Bi<sub>3</sub>InSTe<sub>5</sub> [Cm] by rVV10 -> compression modulus 26 GPa
SnAlMo<sub>4</sub> [I422] by PBEsol -> compression modulus 175 GPa
VMgO<sub>2</sub> [C2/m] by r²SCAN -> compression modulus 182 GPa
CsAgAu2Se2 [C2/c] by SevenNet-l3i5 (machine-learned potential) -> compression modulus 7 GPa
Ni5Cu3 [Cmmm] by PBEsol -> compression modulus 206 GPa
NiAs-type PtSb [P6<sub>3</sub>/mmc] by HSE06 -> compression modulus 141 GPa
AlCu<sub>2</sub>Ba [R-3m] by PBEsol -> compression modulus 54 GPa
Zn<sub>3</sub>RhHf<sub>2</sub> [P4mm] by PET-MAD-S 1.6 (machine-learned potential) -> compression modulus 114 GPa
NiTa<sub>3</sub> [Pm-3n] by MACE-MPA-0 (machine-learned potential) -> compression modulus 173 GPa
RbCsSc2S4 [P-6m2] by PET-MAD-S 1.6+D3(BJ) (machine-learned potential) -> compression modulus 52 GPa
B<sub>4</sub>As<sub>3</sub>N [P-43m] by PBEsol -> compression modulus 169 GPa
Si<sub>3</sub>CO<sub>8</sub> [C2] by r²SCAN -> compression modulus 64 GPa
Pb2Ti2O5 [P4/mmm] by HSE12s -> compression modulus 107 GPa
Ca<sub>4</sub>As<sub>2</sub>BrI [R-3m] by PBEsol -> compression modulus 34 GPa
Hg<sub>2</sub>CdMgSe<sub>4</sub> [Pmm2] by PET-OMAD-S (machine-learned potential) -> compression modulus 49 GPa
AlW<sub>2</sub>ZrC<sub>4</sub> [C2/m] by SevenNet-0 (machine-learned potential) -> compression modulus 306 GPa